Computed values

| compound | space group | case | measured | theory | calculated band gap [eV] |
|---|---|---|---|---|---|
| As$_2$S$_3$ (diarsenic trisulfide) | #11 | lattice parameters set to Sb$_2$S$_3$ values | unstrained As2S3 (phase not stated): band gap 2.6 eV | HSE06+D3(BJ) | 1.0 |
| AlB2-type tantalum diboride | #191 | ε$_{biax}$ = +3% in the (10$\bar{1}$0) plane | unstrained TaB2 (P6/mmm): band gap 0 eV (metallic, no gap) | MS2 | 0.0 |
| TaTcIrAl intermetallic | #216 | - | - | DFT-PBEsol | 0.0 |
| barium lanthanum palladium phosphide (BaLaPd$_2$P$_2$) | #164 | ε$_{biax}$ = -3.6% in the (0001) plane | - | SG4 | 0.0 |
| Cd7MgS6Se2 | P3m1 | - | - | DFT-HSE06 | 1.9 |
| L12 Ni$_3$Pt | - | ↑↓↑↓ spin stacking of (111) planes | - | DFT-HSE06 | 0.0 |
| lanthanum yttrium aluminum oxide (La$_4$Y$_3$AlO$_{12}$) | #2 | - | - | MS1 | 4.7 |
| gold gallium phosphide (Au$_5$GaP) | #123 | - | - | SCAN+rVV10 | 0.0 |